1. α-In2Se3-type monolayer Ga2S2Se (S-Ga-S-Ga-Se, bottom to top), the polar form is the one with its fourfold metal below, uniform polarization reversal at fixed lattice: HSE06 on r2SCAN+rVV10 geometries (remark: not checked against measurements; not at this method's own saddle) polar-to-reversed switching barrier 65.30 meV per 5-atom cell